Calculated properties

Ag2Fe2O5Se2Sr3 (space group I4/mmm, no. 139); DFT (r2SCAN); calculated direct band gap 1.36 eV
Hf3Lu4O12 (space group P-1, no. 2); DFT (r2SCAN); E_coh (SOC) 7.47 eV per atom
Sr2ZrRh4Sb3 (space group P-4m2); DFT (r2SCAN); CIE 1976 lightness 71; CIELAB a* 4; b* -6; CIELAB chroma 7
Cs2UI2Cl4 (space group I4/mmm); r²SCAN+U; hole effective density of states (Nv) at 300 K 4.6e+20 per cm³; ΔE to next VB (same spin) 0.00 eV; separation of the valence-band edges of the two spin channels 0.51 eV
Ni6RhZr2 (space group C2/m, no. 12); DFT (r2SCAN); Zr 4d PDOS at E_F (states/eV/Zr atom) 0.65; Ni 3d PDOS at E_F (states/eV/Ni atom) 0.86; Rh 4d PDOS at E_F (states/eV/Rh atom) 0.81
DyGePt (space group Pnma, no. 62); DFT (r2SCAN); reflectance at a wavelength of 450 nm 38 %; reflectance at a wavelength of 550 nm 44 %; reflectance at a wavelength of 633 nm 44 %; reflectance at a wavelength of 650 nm 44 %
O14P4RaV2 (space group P-1, no. 2); r²SCAN+U; average QTAIM charge of Ra 1.75 e; average QTAIM charge of V 2.08 e; average QTAIM charge of P 3.88 e; average QTAIM charge of O -1.53 e
InCrF4 (space group C2/c); r²SCAN+U; bulk/shear modulus ratio 1.62; longitudinal sound velocity v_L 3.89 km/s; sound velocity v_T (shear mode) 2.26 km/s; average speed of sound 2.51 km/s; Debye temperature (Θ_D) 308 K; lower limit of lattice thermal conductivity 0.79 W/mK
Mo4Nb3Ti2 (space group P-3m1, no. 164); DFT (r2SCAN); V_zz at the Ti nucleus 0.27 ×10²¹ V/m²; η_Q(Ti) 0.00; magnitude of C_Q(Ti) 1.61 MHz; frequency of the uppermost Ti NQR line 0.345 MHz
Ba2InO6W (space group I4/mmm, no. 139); r²SCAN+U; bulk elastic modulus 158 GPa
TlScF4 (space group C2/c); DFT (r2SCAN); ΔH_f -3.50 eV per atom
Ca3FeMgNaO14Si4 (space group P1, no. 1); r²SCAN+U; magnetization 0.19 T
Hf4Sn2CN (space group P-3m1); DFT (r2SCAN); plasma frequency 5.16 eV; r.m.s. Fermi speed 7.32 ×10⁵ m/s; resistivity–mean free path product (ρλ) 14.3 ×10⁻¹⁶ Ω m²; min. plasma freq. 2.87 eV; maximum plasma frequency 5.98 eV; product of bulk resistivity and mean free path (ρ_0λ) along the optimal axis 10.9 ×10⁻¹⁶ Ω m²
AsIrO6Rh (space group P-31c, no. 163); hybrid DFT (HSE06); calculated spin-resolved band gap (one channel) 2.11 eV
Au2RhSr6 (space group P2_1/c, no. 14); DFT (r2SCAN); ΔH_f -0.46 eV per atom
Ac2MnRaS5 (space group I4/mcm, no. 140); r²SCAN+rVV10; shortest Mn–S distance 2.35 angstrom; shortest Ac–S distance 2.91 angstrom; shortest Ra–S distance 3.49 angstrom
YCoGe3 (space group Cmmm); DFT (r2SCAN); interband part of Im ε(ω) at a photon energy of 0.5 eV 46; interband part of Im ε(ω) at a photon energy of 0.75 eV 26; interband part of Im ε(ω) at a photon energy of 1 eV 17; interband part of Im ε(ω) at a photon energy of 1.25 eV 15; interband part of Im ε(ω) at a photon energy of 1.5 eV 14; interband part of Im ε(ω) at a photon energy of 2 eV 17
Ba2MgH6 (space group P-3m1); DFT (r2SCAN); average volume of barium atoms by Bader partitioning 25.4 Å^3; average volume of magnesium atoms by Bader partitioning 5.8 Å^3; average volume of hydrogen atoms by Bader partitioning 11.7 Å^3
Ga2Rh3W (space group P4/mmm, no. 123); DFT (r2SCAN); hyperbolic window width 0.00 eV; mean imaginary part of the interband dielectric function from 800 to 2500 nm 32
InIr2O6 (space group P2_1/m, no. 11); DFT (r2SCAN); magnitude of the Ir spin magnetic moment with spin-orbit coupling 0.16 Bohr magnetons
Ba2MnN3 (space group Cmce); hybrid DFT (HSE06); calculated energy gap 1.35 eV
La6MgZn5 (space group Immm, no. 71); DFT (r2SCAN); wavelength of the reflectance dip 650 nm; dip reflectivity R_dip 58 %
NiRuSi (space group Pnma, no. 62); DFT (r2SCAN); shortest Ni–Si distance 2.33 angstrom; shortest Ru–Si distance 2.40 angstrom
OSi2Sr2Y2 (space group I4/mmm, no. 139); DFT (r2SCAN); average QTAIM charge of Sr 1.37 e; average QTAIM charge of Y 1.70 e; average QTAIM charge of Si -2.31 e; average QTAIM charge of O -1.52 e